First-principles data

Q: What does r2SCAN+U give for tetragonal Ruddlesden–Popper Ca3Mn2O7?
A: The me* (∥ ab) is 0.28 m₀.